* orthorhombic LiCm₂HO₃ (#71): hybrid DFT (HSE06) calculated minimum direct band gap 4.07 eV, calculated band gap including spin-orbit coupling 3.00 eV
* tetragonal Rb₄AgCl₆ (#128): hybrid DFT (HSE06) calculated minimum direct band gap 1.39 eV
* Mg2Cd3Se5 (I-4m2): hybrid DFT (HSE06) calculated minimum direct band gap 2.25 eV, calculated band gap including spin-orbit coupling 2.12 eV, calculated direct gap Eg,dir with spin-orbit coupling included 2.12 eV
* double perovskite Sr₂ScNbO₆ (#14): hybrid DFT (HSE06) calculated minimum direct band gap 4.61 eV, calculated band gap including spin-orbit coupling 4.57 eV
* monoclinic V₂OF₇ (#8): hybrid DFT (HSE06) calculated minimum direct band gap 3.58 eV
* Ba6Rh2AsI3 (C2/m): hybrid DFT (HSE06) calculated minimum direct band gap 1.26 eV, calculated band gap including spin-orbit coupling 1.26 eV, calculated direct gap Eg,dir with spin-orbit coupling included 1.26 eV
* tetragonal KBa₄Bi₃O (#140): hybrid DFT (HSE06) calculated minimum direct band gap 1.43 eV, calculated band gap including spin-orbit coupling 1.09 eV, calculated direct gap Eg,dir with spin-orbit coupling included 1.19 eV
* trigonal Ba₃Fe₂MoO₉ (#164): r2SCAN+U calculated minimum direct band gap 2.52 eV
* orthorhombic CsNbB₂O₆ (#31): hybrid DFT (HSE06) calculated minimum direct band gap 5.08 eV, calculated band gap including spin-orbit coupling 4.82 eV
* monoclinic CsGaSnS₄ (#11): hybrid DFT (HSE06) calculated minimum direct band gap 2.92 eV, calculated band gap including spin-orbit coupling 2.92 eV, calculated direct gap Eg,dir with spin-orbit coupling included 2.92 eV [experimental value: CsGaSnS4 (β, cubic, Pa-3): band gap 2.92 eV]
* BiCdVO5 (Pna21): DFT (r2SCAN) calculated minimum direct band gap 2.99 eV, calculated band gap including spin-orbit coupling 2.87 eV
* monoclinic Rb₃Ce₂YS₆ (#12): hybrid DFT (HSE06) calculated minimum direct band gap 2.97 eV